Calculated properties

r²SCAN-D4//ωB97X-D3(BJ) gives the gas-phase protolysis Ir(acac)(CO)2 + HCOOH → Ir(HCOO)(CO)2 + Hacac (Hacac: acetylacetone (enol), acac: acetylacetonate) (remark: the same calculation in ωB97M-V missed its lab check on activation energies; the saddle lies below the separated products; a lower saddle may exist) an enthalpy of activation at 298 K (singlet pathway, from separated reactants) of 19.1 kJ mol⁻¹. r²SCAN+rVV10 gives iron cluster (n = 4) on a bare TiN(100) substrate (lowest total energy among the structures sampled, no cluster-surface reaction) (remark: this method missed its lab check; its magnetic state differs between methods) an energy per atom to break the cluster up completely into isolated adatoms on the surface of 0.81 eV, an E_(N−1) + E$_1$ − E$_N$ (adsorbed clusters and isolated adatom) of 1.78 eV, a ΔE per atom relative to bulk metal of 1.49 eV, an E$_b$ = (E$_{slab}$ + n E$_{atom}$ − E$_{cluster}$/slab)/n of 3.39 eV and an energy to split into supported clusters of 2 and 2 atoms of 2.07 eV. r²SCAN+rVV10 predicts that one HCl molecule in FSG (SiOF) with 7 at.% F (modeled as Si$_{36}$F$_8$O$_{68}$) (bottleneck of one cell, ring = 8 Si + 8 O, d(bottleneck center–nearest atom) = 2.35 Å in the unperturbed host, guest–host d$_{min}$ = 1.61 Å for H···O) (remark: the glass is a bond-switching model) has a jump distance of 4.6 Å, a largest net atomic displacement in the glass network on barrier crossing of 0.4 Å, an activation energy for that single hop out of the shallower well (coarser computational settings) of 0.20 eV and an activation energy for that single hop out of the deeper well (coarser computational settings) of 0.77 eV. HSE06-D3(BJ)//r²SCAN+rVV10 gives the reaction O-H* + GaMe3 → O-GaMe2* + CH4 (first ligand exchange) on Si(100)-(2×1) with OH-Si-Si-H dimers, all oriented the same way along the row (surface cell area 1.18 nm²) (remark: not checked against measurements) an adsorption energy before reaction (negative if bound) of -0.89 eV, a reaction energy ΔE, separated reactants → separated products of -1.64 eV and a ΔE$_{rxn}$ from the separated reactants to the adsorbed products, prior to desorption of -1.53 eV. harmonic transition-state theory on rev-vdW-DF2 gives the reaction RuH(PF3)* → RuH* + PF3* on Al-terminated RuAl(100) (remark: this method missed its lab check on barriers) a log10 k$_f$(200 °C) in s⁻¹ of -5.0, a log10 k$_f$(300 °C) in s⁻¹ of -1.7 and a log10 k$_f$(400 °C) in s⁻¹ of 0.5. LAK ΔSCF on r²SCAN geometries gives a Zn atom (with a share of the trapped electrons; neighbours O at 1.96, 1.98 and 2.01 Å; nearest metal Zn at 2.39 Å; 6.14 Å from the defect) at interstitial H (charge -1; as a hydroxyl; nearest metals Zn at 2.3 Å, Zn at 2.4 Å, Zn at 2.8 Å, Zn at 2.8 Å and In at 2.8 Å) in amorphous indium gallium zinc oxide with an atomic ratio of In:Ga:Zn = 5:1:6 (remark: not checked against measurements; a learned potential made the glass; it may ionize in a larger cell; metals trap two of the electrons, and in HSE06 such forms are almost never as stable as charge +1; includes a lasting rearrangement of the glass; without the cell's charged background, about 0.2 eV higher per unit of positive charge) a Zn 2p XPS binding energy shift vs. the mean over Zn atoms in the defect-free film of -0.03 eV. r²SCAN+rVV10 gives Ba-doped SrTiO$_3$ perovskite (3 Ba replacing Sr per 4 f.u.) (lowest arrangement found, (001) film at +2% biaxial strain, space group Pmm2) (remark: not checked against measurements; for one orientation of the dopants) an O weight at the valence band maximum (VBM) of 0.99, a Ti contribution to the conduction band minimum of 0.91 and an O contribution to the conduction band minimum of 0.07. PBEsol ΔSCF on r²SCAN+rVV10 geometries gives an O atom (bonded to C, and to 2 Al of the surface) of intact adsorbed HCHO on clean (110) surface of NiAl (surface coverage 1.08 nm⁻²) (remark: not checked against measurements) an O 1s core-electron binding energy shift (ΔCEBE) relative to O bound to C in an isolated HCHO molecule once the adsorbate-free substrate's work function is added of -3.41 eV. HSE06 (partly with r²SCAN force constants) + T-matrix and Boltzmann transport gives H on O's site in ZnInGaO4 [R3m] (ordered model, (1 Ga + 3 Zn)-coordinated O site, charge +1, no free-carrier scattering, 1e20 defects/cm³, 300 K, relaxation-time approximation) (remark: the same calculation in r2SCAN missed its lab check on dopants that give free carriers; the defect's scattering is probably a little low; the real, disordered material conducts heat much less well) a frequency at which the cumulative κ$_L$ reaches 50% of its total of 1.5 THz and a MFP below which phonons contribute 50% of the lattice thermal conductivity of 250 nm. PBEsol gives randomly distributed Si_Hf substitutional defects in cubic HfN [Fm$\bar{3}$m] (concentration 24% on the hafnium sublattice, 12.0 per 100 sites overall) (remark: the lattice partly rebuilt itself on relaxing; not fully relaxed) a closest Si···Si contact of 2.29 Å, a minimum interatomic distance r$_{min}$ for Si-Hf pairs of 2.58 Å, a minimum interatomic distance r$_{min}$ for Si-N pairs of 1.67 Å, a closest Hf···Hf contact of 2.88 Å, a minimum interatomic distance r$_{min}$ for Hf-N pairs of 2.00 Å and a closest N···N contact of 2.43 Å. PBEsol gives Zr-doped SrTiO$_3$ perovskite (1 Zr replacing Ti per 4 f.u.) ((001) layer biaxially strained by +3%, P1 space group) (remark: not checked against measurements; for one orientation of the dopants) a lowest Γ-point optical phonon frequency (20-atom cell, no LO-TO splitting) of 42 1/cm and a highest long-wavelength optical phonon frequency (20-atom cell, no longitudinal-transverse splitting) of 804 1/cm. PBE0-D3(BJ) gives the gas-phase reaction ZnMe(tBu) → ZnHMe + Me2C=CH2 (remark: not checked against measurements) a H$_{TS}$ − H$_{reactants}$ at 298 K, single step of 189.0 kJ mol⁻¹ and a S$_{TS}$ − S$_{reactants}$ at 298 K and 1 bar, single step of 10 J/(mol K). r2SCAN predicts that the (O$_{\mathrm{i}}$–O$_{\mathrm{i}}$) defect complex in α-Al$_2$O$_3$ [R$\bar{3}$c] (charge 0, C2 symmetry, local vibrational mode: the 4th highest of 4 found about its light atoms, mostly of atoms other than the defect's O and O) (remark: its lab check passed, but had no case like this; the structure may be metastable in r2SCAN; may lie within the host's longitudinal optical band) has a harmonic wavenumber shift Δν̃ of the doubly ¹⁸O-labeled defect relative to the ¹⁶O/¹⁶O defect of -1.8 1/cm. HSE06 on r²SCAN+rVV10 geometries predicts that a freestanding Hf$_{0.5}$Zr$_{0.5}$O$_2$ membrane with (001) faces and 3 cation layers, derived from the polar oIII polymorph (Pca2_1) (polarization along c, alternating Hf and Zr planes, 1 F⁻ adsorbed on the positive surface and as many O replaced by F on the negative surface per 26 Å² cell) (remark: not checked against measurements; the k-mesh can miss a band edge) has an electron affinity χ of the positively poled surface, referenced to the bulk conduction band minimum of 1.81 eV and an electron affinity (EA) based on the bulk conduction band edge, on the face with negative polarisation charge of 3.19 eV. harmonic transition-state theory on RPBE//rev-vdW-DF2 predicts that SiH$_3$F* → SiH$_2$F* + H* on Si/Ti-terminated Ti$_5$Si$_3$(0001) (remark: the saddle has no imaginary mode on a rigid slab; its magnetic state may differ from rev-vdW-DF2's; the program warned about an electronic state; the barrier may be too low, as DFT didn't follow the whole path; it probably has a faster way to split; the saddle is mainly another motion than the bond's breaking) has a log10 of the reactive sticking coefficient at 300 °C of 0.0. scalar-relativistic r²SCAN predicts that an isolated F⁰–Na⁰ atom pair (lowest-energy electronic solution found) has a HOMO energy at 0.35 Å of -5.76 eV, a HOMO energy at 0.4 Å of -4.88 eV, a HOMO energy at 0.45 Å of -4.43 eV, a HOMO energy at 0.5 Å of -4.19 eV, a HOMO energy at 0.6 Å of -3.97 eV and a HOMO energy at 0.7 Å of -3.87 eV.